Simulation summary

r²SCAN predicts that an In atom (neighbours O at 2.03, 2.07, 2.12, 2.15 and 2.26 Å; nearest metal Ga at 2.97 Å) in non-crystalline In–Ga–Zn oxide with [In]:[Ga]:[Zn] = 1:4:1 (pristine, quenched model 1) (remark: not checked against measurements; a learned potential made the glass) has an initial-state ΔBE(In 1s) vs. the In mean in the defect-free film of 0.01 eV. r²SCAN predicts that an In atom (bonded to 6 O; 3.96 Å from the defect) at interstitial H (charge -1; as H on metal; nearest metals Zn at 1.7 Å, In at 1.9 Å, Zn at 2.9 Å, In at 2.9 Å and In at 3.4 Å) in amorphous InGaZnO4 with a low mass density of 5.53 g cm⁻³ (remark: not checked against measurements; a learned potential made the glass; usually not the lowest form at this charge; without the cell's charged background, about 0.2 eV higher per unit of positive charge; with the core hole its sign may differ) has an initial-state ΔBE(In 1s) vs. the In mean in the defect-free film of -0.63 eV and a defect-induced initial-state shift in the In 1s binding energy of the same atom of -0.27 eV. r²SCAN gives an In atom (bonded to 5 O; 3.51 Å from the defect) at an O vacancy holding one H (charge -1; as H on metal; the missing O was bonded to 3 In; nearest metals Ga at 1.6 Å, In at 2.1 Å, In at 2.1 Å, In at 2.2 Å and In at 3.9 Å) in non-crystalline In–Ga–Zn oxide with [In]:[Ga]:[Zn] = 10:1:1 (remark: not checked against measurements; a learned potential made the glass; it may ionize in a larger cell; metals trap two of the electrons, and in HSE06 such forms are almost never as stable as charge +1; without the cell's charged background, about 0.2 eV higher per unit of positive charge; with the core hole its sign may differ) an initial-state ΔBE(In 1s) vs. the In mean in the defect-free film of 0.32 eV and a defect-induced initial-state shift in the In 1s binding energy of the same atom of 0.01 eV. r²SCAN gives an In atom (neighbours O at 2.13, 2.15, 2.16 and 2.17 Å; H at 1.89 Å; nearest metal In at 3.25 Å; 1.89 Å from the defect) at an O vacancy holding two H (charge 0; as two H on metals; the missing O was bonded to 4 In; nearest metals In at 2.1 Å, In at 2.4 Å, In at 2.7 Å, In at 2.8 Å and In at 3.5 Å) in In2O3 in the amorphous state (remark: not checked against measurements; a learned potential made the glass; includes a lasting rearrangement of the glass; with the core hole its sign may differ) an initial-state ΔBE(In 1s) vs. the In mean in the defect-free film of 0.75 eV and a defect-induced initial-state shift in the In 1s binding energy of the same atom of 0.58 eV. r²SCAN gives an In atom (bonded to 5 O; 3.92 Å from the defect) at an O vacancy holding two H (charge 0; as two H on metals; the missing O was bonded to 3 In; nearest metals In at 1.9 Å, In at 2.2 Å, In at 2.3 Å, Zn at 2.9 Å and Zn at 3.2 Å) in non-crystalline In–Ga–Zn oxide with [In]:[Ga]:[Zn] = 4:2:3 (remark: not checked against measurements; a learned potential made the glass; with the core hole its sign may differ) an initial-state ΔBE(In 1s) vs. the In mean in the defect-free film of -0.23 eV and a defect-induced initial-state shift in the In 1s binding energy of the same atom of -0.04 eV. r²SCAN predicts that an In atom (bonded to 6 O; 2.48 Å from the defect) at interstitial H (charge -1; as H on metal; nearest metals In at 1.8 Å, In at 2.2 Å, In at 2.5 Å, In at 3.0 Å and In at 3.2 Å) in amorphous indium gallium oxide with an atomic In:Ga ratio of 2:1 (remark: not checked against measurements; a learned potential made the glass; usually not the lowest form at this charge; includes a lasting rearrangement of the glass; without the cell's charged background, about 0.2 eV higher per unit of positive charge; with the core hole its sign may differ) has an initial-state ΔBE(In 1s) vs. the In mean in the defect-free film of 0.08 eV and a defect-induced initial-state shift in the In 1s binding energy of the same atom of -0.05 eV. r²SCAN predicts that an In atom (bonded to 6 O; 3.13 Å from the defect) at interstitial H (charge +1; as a hydroxyl; nearest metals Ga at 2.5 Å, Zn at 2.6 Å, In at 2.7 Å, Zn at 2.8 Å and In at 3.0 Å) in non-crystalline In–Ga–Zn oxide with [In]:[Ga]:[Zn] = 2:1:1 (remark: not checked against measurements; a learned potential made the glass; includes a lasting rearrangement of the glass; without the cell's charged background, about 0.2 eV higher per unit of positive charge; with the core hole its sign may differ) has an initial-state ΔBE(In 1s) vs. the In mean in the defect-free film of -0.28 eV and a defect-induced initial-state shift in the In 1s binding energy of the same atom of -0.06 eV. r²SCAN gives an In atom (bonded to 6 O; 3.57 Å from the defect) at an O vacancy holding two H (charge 0; as two H on metals; the missing O was bonded to 1 In and 2 Ga; nearest metals Ga at 1.8 Å, In at 2.1 Å, Ga at 2.5 Å, Zn at 3.3 Å and Ga at 3.4 Å) in amorphous In-Ga-Zn oxide (In:Ga:Zn = 2:3:1) (remark: not checked against measurements; a learned potential made the glass; with the core hole its sign may differ) an initial-state ΔBE(In 1s) vs. the In mean in the defect-free film of -0.06 eV and a defect-induced initial-state shift in the In 1s binding energy of the same atom of 0.00 eV. r²SCAN gives an In atom (bonded to 5 O; 2.66 Å from the defect) at an O vacancy holding two H (charge +2; as one H on metal and a hydroxyl; the missing O was bonded to 1 In and 3 Zn; nearest metals Zn at 1.9 Å, Zn at 2.0 Å, Zn at 2.4 Å, In at 2.6 Å and Ga at 3.1 Å) in non-crystalline In–Ga–Zn oxide with [In]:[Ga]:[Zn] = 1:1:4 (remark: not checked against measurements; a learned potential made the glass; without the cell's charged background, about 0.2 eV higher per unit of positive charge; with the core hole its sign may differ) an initial-state ΔBE(In 1s) vs. the In mean in the defect-free film of -0.02 eV and a defect-induced initial-state shift in the In 1s binding energy of the same atom of 0.21 eV. r²SCAN gives an In atom (bonded to 4 O; to 6 O without the defect; 2.47 Å from the defect) at an O vacancy (charge 0; the missing O was bonded to 4 In; nearest metals In at 1.7 Å, In at 1.8 Å, In at 2.5 Å, Zn at 2.9 Å and In at 2.9 Å) in amorphous indium zinc oxide with an atomic In:Zn ratio of 1:2 (remark: not checked against measurements; a learned potential made the glass; includes a lasting rearrangement of the glass; with the core hole its sign may differ) an initial-state ΔBE(In 1s) vs. the In mean in the defect-free film of 0.36 eV and a defect-induced initial-state shift in the In 1s binding energy of the same atom of 0.33 eV. r²SCAN predicts that an In atom (with a share of the trapped electrons; neighbours O at 2.16, 2.18, 2.26, 2.33 and 2.62 Å; nearest metal In at 2.76 Å; 2.53 Å from the defect) at interstitial H (charge -1; as a hydroxyl; nearest metals In at 2.5 Å, In at 2.6 Å, In at 2.6 Å, In at 2.7 Å and In at 3.0 Å) in amorphous indium zinc oxide with an atomic In:Zn ratio of 5:1 (remark: not checked against measurements; a learned potential made the glass; it may ionize in a larger cell; metals trap two of the electrons, and in HSE06 such forms are almost never as stable as charge +1; includes a lasting rearrangement of the glass; without the cell's charged background, about 0.2 eV higher per unit of positive charge; with the core hole its sign may differ) has an initial-state ΔBE(In 1s) vs. the In mean in the defect-free film of 0.27 eV and a defect-induced initial-state shift in the In 1s binding energy of the same atom of 0.71 eV. r²SCAN gives an In atom (bonded to 6 O; 2.72 Å from the defect) at interstitial H (charge -1; as H on metal; nearest metals In at 1.8 Å, Zn at 1.9 Å, In at 2.7 Å, Zn at 2.8 Å and Zn at 3.6 Å) in non-crystalline In–Ga–Zn oxide with [In]:[Ga]:[Zn] = 5:1:3 (remark: not checked against measurements; a learned potential made the glass; usually not the lowest form at this charge; without the cell's charged background, about 0.2 eV higher per unit of positive charge; with the core hole its sign may differ) an initial-state ΔBE(In 1s) vs. the In mean in the defect-free film of -0.03 eV and a defect-induced initial-state shift in the In 1s binding energy of the same atom of 0.01 eV. r²SCAN gives an In atom (bonded to 5 O; 2.65 Å from the defect) at interstitial H (charge +1; as a hydroxyl; nearest metals In at 2.6 Å, In at 2.7 Å, Ga at 2.9 Å, In at 3.0 Å and Ga at 3.1 Å) in non-crystalline In–Ga–Zn oxide with [In]:[Ga]:[Zn] = 3:1:2 (remark: not checked against measurements; a learned potential made the glass; without the cell's charged background, about 0.2 eV higher per unit of positive charge; with the core hole its sign may differ) an initial-state ΔBE(In 1s) vs. the In mean in the defect-free film of 0.07 eV and a defect-induced initial-state shift in the In 1s binding energy of the same atom of 0.31 eV. r²SCAN predicts that an In atom (bonded to 5 O; 2.07 Å from the defect) at an O vacancy (charge +2; the missing O was bonded to 1 In and 2 Ga; nearest metals Ga at 1.7 Å, Ga at 1.8 Å, In at 2.1 Å, Ga at 3.0 Å and Ga at 3.2 Å) in amorphous indium gallium oxide with an atomic In:Ga ratio of 1:1 (remark: not checked against measurements; a learned potential made the glass; without the cell's charged background, about 0.2 eV higher per unit of positive charge; with the core hole its sign may differ) has an initial-state ΔBE(In 1s) vs. the In mean in the defect-free film of -0.12 eV and a defect-induced initial-state shift in the In 1s binding energy of the same atom of 0.07 eV. r²SCAN gives an In atom (bonded to 5 O; 3.80 Å from the defect) at interstitial H (charge -1; as H on metal; nearest metals Zn at 1.8 Å, In at 1.8 Å, In at 2.8 Å, Ga at 2.9 Å and In at 3.0 Å) in amorphous In-Ga-Zn oxide (In:Ga:Zn = 4:1:1) (remark: not checked against measurements; a learned potential made the glass; usually not the lowest form at this charge; without the cell's charged background, about 0.2 eV higher per unit of positive charge; with the core hole its sign may differ) an initial-state ΔBE(In 1s) vs. the In mean in the defect-free film of -0.32 eV and a defect-induced initial-state shift in the In 1s binding energy of the same atom of -0.51 eV. r²SCAN predicts that an In atom (bonded to 5 O; 3.91 Å from the defect) at an O vacancy holding two H (charge 0; as two H on metals; the missing O was bonded to 4 In; nearest metals In at 2.1 Å, In at 2.2 Å, In at 2.2 Å, In at 2.3 Å and Zn at 3.5 Å) in amorphous indium zinc oxide with an atomic In:Zn ratio of 1:1 (remark: not checked against measurements; a learned potential made the glass; with the core hole its sign may differ) has an initial-state ΔBE(In 1s) vs. the In mean in the defect-free film of 0.07 eV and a defect-induced initial-state shift in the In 1s binding energy of the same atom of -0.01 eV.